Ti₆InAl₅ (space group Immm, orthorhombic) / DFT (r2SCAN) / Drude plasma energy ħΩ_p 3.54 eV / Fermi-surface rms average of v_F 3.34 ×10⁵ m/s / product of electrical resistivity ρ and carrier mean free path λ 13.9 ×10⁻¹⁶ Ω m² / lowest Drude plasma frequency 2.64 eV / ω_p,max 4.04 eV / product of bulk resistivity and mean free path (ρ_0λ) along the optimal axis 10.9 ×10⁻¹⁶ Ω m²
TiPd₂Al₃ (space group P4/mmm, tetragonal) / DFT (r2SCAN) / Drude plasma energy ħΩ_p 4.42 eV / Fermi-surface rms average of v_F 5.30 ×10⁵ m/s / product of electrical resistivity ρ and carrier mean free path λ 14.1 ×10⁻¹⁶ Ω m² / lowest Drude plasma frequency 4.22 eV / ω_p,max 4.52 eV / product of bulk resistivity and mean free path (ρ_0λ) along the optimal axis 13.2 ×10⁻¹⁶ Ω m²
U2N3 (space group P-3m1) / DFT (r2SCAN) / Drude plasma energy ħΩ_p 1.25 eV / Fermi-surface rms average of v_F 1.62 ×10⁵ m/s / product of electrical resistivity ρ and carrier mean free path λ 53.8 ×10⁻¹⁶ Ω m² / lowest Drude plasma frequency 1.17 eV / ω_p,max 1.40 eV / product of bulk resistivity and mean free path (ρ_0λ) along the optimal axis 44.1 ×10⁻¹⁶ Ω m²
Ti₂CrCoIr₂Ga₂ (space group P4̄m2, tetragonal) / DFT (r2SCAN) / Drude plasma energy ħΩ_p 1.00 eV / Fermi-surface rms average of v_F 1.91 ×10⁵ m/s / product of electrical resistivity ρ and carrier mean free path λ 102 ×10⁻¹⁶ Ω m² / lowest Drude plasma frequency 0.96 eV / ω_p,max 1.07 eV / product of bulk resistivity and mean free path (ρ_0λ) along the optimal axis 97.9 ×10⁻¹⁶ Ω m²
LaZn₂InAl (space group I4̄m2, tetragonal) / DFT (r2SCAN) / Drude plasma energy ħΩ_p 4.45 eV / Fermi-surface rms average of v_F 7.39 ×10⁵ m/s / product of electrical resistivity ρ and carrier mean free path λ 20.0 ×10⁻¹⁶ Ω m² / lowest Drude plasma frequency 3.21 eV / ω_p,max 4.95 eV / product of bulk resistivity and mean free path (ρ_0λ) along the optimal axis 17.2 ×10⁻¹⁶ Ω m²
Li₃Pd₃Zn₂ (space group R3m, rhombohedral) / DFT (r2SCAN) / Drude plasma energy ħΩ_p 5.60 eV / Fermi-surface rms average of v_F 6.91 ×10⁵ m/s / product of electrical resistivity ρ and carrier mean free path λ 12.1 ×10⁻¹⁶ Ω m² / lowest Drude plasma frequency 5.56 eV / ω_p,max 5.62 eV / product of bulk resistivity and mean free path (ρ_0λ) along the optimal axis 11.9 ×10⁻¹⁶ Ω m²
CaLa₃Ag₄ (space group P4/mmm, tetragonal) / DFT (r2SCAN) / Drude plasma energy ħΩ_p 3.94 eV / Fermi-surface rms average of v_F 4.45 ×10⁵ m/s / product of electrical resistivity ρ and carrier mean free path λ 14.8 ×10⁻¹⁶ Ω m² / lowest Drude plasma frequency 3.89 eV / ω_p,max 4.05 eV / product of bulk resistivity and mean free path (ρ_0λ) along the optimal axis 13.4 ×10⁻¹⁶ Ω m²
SrC8 (space group Fddd) / DFT (r2SCAN) / Drude plasma energy ħΩ_p 4.85 eV / Fermi-surface rms average of v_F 7.42 ×10⁵ m/s / product of electrical resistivity ρ and carrier mean free path λ 16.6 ×10⁻¹⁶ Ω m² / lowest Drude plasma frequency 1.72 eV / ω_p,max 5.87 eV / product of bulk resistivity and mean free path (ρ_0λ) along the optimal axis 11.7 ×10⁻¹⁶ Ω m²
ScZr₂Sb (space group Cmcm, orthorhombic) / DFT (r2SCAN) / Drude plasma energy ħΩ_p 2.62 eV / Fermi-surface rms average of v_F 2.61 ×10⁵ m/s / product of electrical resistivity ρ and carrier mean free path λ 20.5 ×10⁻¹⁶ Ω m² / lowest Drude plasma frequency 2.21 eV / ω_p,max 2.91 eV / product of bulk resistivity and mean free path (ρ_0λ) along the optimal axis 16.7 ×10⁻¹⁶ Ω m²
Ca₆MgIn₃ (space group P2₁/m, monoclinic) / DFT (r2SCAN) / Drude plasma energy ħΩ_p 1.72 eV / Fermi-surface rms average of v_F 3.01 ×10⁵ m/s / product of electrical resistivity ρ and carrier mean free path λ 53.3 ×10⁻¹⁶ Ω m² / lowest Drude plasma frequency 1.36 eV / ω_p,max 1.93 eV / product of bulk resistivity and mean free path (ρ_0λ) along the optimal axis 43.6 ×10⁻¹⁶ Ω m²
mitrofanovite Pt3Te4 (space group R-3m) / r2SCAN+rVV10 / Drude plasma energy ħΩ_p 4.47 eV / Fermi-surface rms average of v_F 7.77 ×10⁵ m/s / product of electrical resistivity ρ and carrier mean free path λ 19.8 ×10⁻¹⁶ Ω m² / lowest Drude plasma frequency 3.06 eV / ω_p,max 5.03 eV / product of bulk resistivity and mean free path (ρ_0λ) along the optimal axis 15.8 ×10⁻¹⁶ Ω m²
Hf3RhIrCuAl3 (space group P-6) / DFT (r2SCAN) / Drude plasma energy ħΩ_p 3.44 eV / Fermi-surface rms average of v_F 5.67 ×10⁵ m/s / product of electrical resistivity ρ and carrier mean free path λ 25.5 ×10⁻¹⁶ Ω m² / lowest Drude plasma frequency 1.38 eV / ω_p,max 5.63 eV / product of bulk resistivity and mean free path (ρ_0λ) along the optimal axis 10.1 ×10⁻¹⁶ Ω m²
Yb₂Ni₃B₆ (space group Cmmm, orthorhombic) / DFT (r2SCAN) / Drude plasma energy ħΩ_p 1.88 eV / Fermi-surface rms average of v_F 1.14 ×10⁵ m/s / product of electrical resistivity ρ and carrier mean free path λ 21.8 ×10⁻¹⁶ Ω m² / lowest Drude plasma frequency 1.43 eV / ω_p,max 2.27 eV / product of bulk resistivity and mean free path (ρ_0λ) along the optimal axis 18.1 ×10⁻¹⁶ Ω m²
La₂Ni₃CuGa₄ (space group P4̄m2, tetragonal) / DFT (r2SCAN) / Drude plasma energy ħΩ_p 4.25 eV / Fermi-surface rms average of v_F 4.06 ×10⁵ m/s / product of electrical resistivity ρ and carrier mean free path λ 11.6 ×10⁻¹⁶ Ω m² / lowest Drude plasma frequency 3.07 eV / ω_p,max 4.73 eV / product of bulk resistivity and mean free path (ρ_0λ) along the optimal axis 9.24 ×10⁻¹⁶ Ω m²
Ag₈In₂Ga₃ (space group P2/m, monoclinic) / DFT (r2SCAN) / Drude plasma energy ħΩ_p 5.46 eV / Fermi-surface rms average of v_F 8.58 ×10⁵ m/s / product of electrical resistivity ρ and carrier mean free path λ 15.2 ×10⁻¹⁶ Ω m² / lowest Drude plasma frequency 4.96 eV / ω_p,max 5.83 eV / product of bulk resistivity and mean free path (ρ_0λ) along the optimal axis 12.5 ×10⁻¹⁶ Ω m²
Ca4Ni3In16 (space group P4/mmm) / DFT (r2SCAN) / Drude plasma energy ħΩ_p 3.24 eV / Fermi-surface rms average of v_F 4.94 ×10⁵ m/s / product of electrical resistivity ρ and carrier mean free path λ 25.3 ×10⁻¹⁶ Ω m² / lowest Drude plasma frequency 3.05 eV / ω_p,max 3.33 eV / product of bulk resistivity and mean free path (ρ_0λ) along the optimal axis 24.5 ×10⁻¹⁶ Ω m²
WCrMnGa (space group F4̄3m, cubic) / DFT (r2SCAN) / Drude plasma energy ħΩ_p 2.74 eV / Fermi-surface rms average of v_F 2.19 ×10⁵ m/s / product of electrical resistivity ρ and carrier mean free path λ 15.6 ×10⁻¹⁶ Ω m² / charge-current spin polarization P_j -99 %
Sc3ZrZn8 (space group P3m1) / DFT (r2SCAN) / Drude plasma energy ħΩ_p 3.17 eV / Fermi-surface rms average of v_F 3.38 ×10⁵ m/s / product of electrical resistivity ρ and carrier mean free path λ 17.7 ×10⁻¹⁶ Ω m² / lowest Drude plasma frequency 3.01 eV / ω_p,max 3.24 eV / product of bulk resistivity and mean free path (ρ_0λ) along the optimal axis 17.3 ×10⁻¹⁶ Ω m²
Sc₅ZnSn₃ (space group P6₃/mcm, hexagonal) / DFT (r2SCAN) / Drude plasma energy ħΩ_p 2.62 eV / Fermi-surface rms average of v_F 2.89 ×10⁵ m/s / product of electrical resistivity ρ and carrier mean free path λ 21.6 ×10⁻¹⁶ Ω m² / lowest Drude plasma frequency 2.01 eV / ω_p,max 3.53 eV / product of bulk resistivity and mean free path (ρ_0λ) along the optimal axis 12.2 ×10⁻¹⁶ Ω m²
Mg₆CdIn (space group P6̄m2, hexagonal) / DFT (r2SCAN) / Drude plasma energy ħΩ_p 5.92 eV / Fermi-surface rms average of v_F 9.24 ×10⁵ m/s / product of electrical resistivity ρ and carrier mean free path λ 13.8 ×10⁻¹⁶ Ω m² / lowest Drude plasma frequency 5.79 eV / ω_p,max 5.99 eV / product of bulk resistivity and mean free path (ρ_0λ) along the optimal axis 13.7 ×10⁻¹⁶ Ω m²
BaRh₃Si₂ (space group P6/mmm, hexagonal) / DFT (r2SCAN) / Drude plasma energy ħΩ_p 4.24 eV / Fermi-surface rms average of v_F 6.88 ×10⁵ m/s / product of electrical resistivity ρ and carrier mean free path λ 19.9 ×10⁻¹⁶ Ω m² / lowest Drude plasma frequency 2.34 eV / ω_p,max 6.55 eV / product of bulk resistivity and mean free path (ρ_0λ) along the optimal axis 9.02 ×10⁻¹⁶ Ω m²
Y4CoAu3 (space group P4/mmm) / DFT (r2SCAN) / Drude plasma energy ħΩ_p 4.63 eV / Fermi-surface rms average of v_F 5.87 ×10⁵ m/s / product of electrical resistivity ρ and carrier mean free path λ 14.2 ×10⁻¹⁶ Ω m² / lowest Drude plasma frequency 3.97 eV / ω_p,max 4.93 eV / product of bulk resistivity and mean free path (ρ_0λ) along the optimal axis 12.4 ×10⁻¹⁶ Ω m²
Y₄RhSeS₂ (space group P2/m, monoclinic) / DFT (r2SCAN) / Drude plasma energy ħΩ_p 2.86 eV / Fermi-surface rms average of v_F 3.41 ×10⁵ m/s / product of electrical resistivity ρ and carrier mean free path λ 22.1 ×10⁻¹⁶ Ω m² / lowest Drude plasma frequency 2.45 eV / ω_p,max 3.16 eV / product of bulk resistivity and mean free path (ρ_0λ) along the optimal axis 18.3 ×10⁻¹⁶ Ω m²
La5Ru3Ga2 (space group I213) / DFT (r2SCAN) / Drude plasma energy ħΩ_p 1.95 eV / Fermi-surface rms average of v_F 2.24 ×10⁵ m/s / product of electrical resistivity ρ and carrier mean free path λ 30.6 ×10⁻¹⁶ Ω m²
La₂NiIrGe₄ (space group Amm2, orthorhombic) / DFT (r2SCAN) / Drude plasma energy ħΩ_p 4.12 eV / Fermi-surface rms average of v_F 5.24 ×10⁵ m/s / product of electrical resistivity ρ and carrier mean free path λ 16.1 ×10⁻¹⁶ Ω m² / lowest Drude plasma frequency 2.51 eV / ω_p,max 4.74 eV / product of bulk resistivity and mean free path (ρ_0λ) along the optimal axis 11.6 ×10⁻¹⁶ Ω m²
Pd7Ag4Au (space group P-1) / DFT (r2SCAN) / Drude plasma energy ħΩ_p 3.57 eV / Fermi-surface rms average of v_F 3.37 ×10⁵ m/s / product of electrical resistivity ρ and carrier mean free path λ 16.1 ×10⁻¹⁶ Ω m² / lowest Drude plasma frequency 3.15 eV / ω_p,max 4.06 eV / product of bulk resistivity and mean free path (ρ_0λ) along the optimal axis 14.3 ×10⁻¹⁶ Ω m²
Sr₈BiSb₅ (space group I4̄, tetragonal) / r2SCAN+rVV10 / Drude plasma energy ħΩ_p 1.72 eV / Fermi-surface rms average of v_F 2.14 ×10⁵ m/s / product of electrical resistivity ρ and carrier mean free path λ 40.6 ×10⁻¹⁶ Ω m²
V₅Al (space group Cmmm, orthorhombic) / DFT (r2SCAN) / Drude plasma energy ħΩ_p 2.70 eV / Fermi-surface rms average of v_F 2.26 ×10⁵ m/s / product of electrical resistivity ρ and carrier mean free path λ 16.4 ×10⁻¹⁶ Ω m² / lowest Drude plasma frequency 1.65 eV / ω_p,max 3.79 eV / product of bulk resistivity and mean free path (ρ_0λ) along the optimal axis 8.51 ×10⁻¹⁶ Ω m²
CeThPt₆ (space group P4/mmm, tetragonal) / DFT (r2SCAN) / Drude plasma energy ħΩ_p 2.98 eV / Fermi-surface rms average of v_F 2.69 ×10⁵ m/s / product of electrical resistivity ρ and carrier mean free path λ 33.3 ×10⁻¹⁶ Ω m² / lowest Drude plasma frequency 2.85 eV / ω_p,max 3.05 eV / product of bulk resistivity and mean free path (ρ_0λ) along the optimal axis 29.7 ×10⁻¹⁶ Ω m²
TiCrMn (space group Amm2, orthorhombic) / DFT (r2SCAN) / Drude plasma energy ħΩ_p 1.88 eV / Fermi-surface rms average of v_F 1.59 ×10⁵ m/s / product of electrical resistivity ρ and carrier mean free path λ 25.0 ×10⁻¹⁶ Ω m² / lowest Drude plasma frequency 1.41 eV / ω_p,max 2.43 eV / product of bulk resistivity and mean free path (ρ_0λ) along the optimal axis 17.3 ×10⁻¹⁶ Ω m²
La₅ScMg₆ (space group Cmmm, orthorhombic) / DFT (r2SCAN) / Drude plasma energy ħΩ_p 2.33 eV / Fermi-surface rms average of v_F 2.43 ×10⁵ m/s / product of electrical resistivity ρ and carrier mean free path λ 24.5 ×10⁻¹⁶ Ω m² / lowest Drude plasma frequency 2.17 eV / ω_p,max 2.50 eV / product of bulk resistivity and mean free path (ρ_0λ) along the optimal axis 20.1 ×10⁻¹⁶ Ω m²
CeNi4Al (space group Cmmm) / DFT (r2SCAN) / Drude plasma energy ħΩ_p 3.46 eV / Fermi-surface rms average of v_F 2.50 ×10⁵ m/s / product of electrical resistivity ρ and carrier mean free path λ 11.9 ×10⁻¹⁶ Ω m² / lowest Drude plasma frequency 3.02 eV / ω_p,max 3.78 eV / product of bulk resistivity and mean free path (ρ_0λ) along the optimal axis 10.1 ×10⁻¹⁶ Ω m²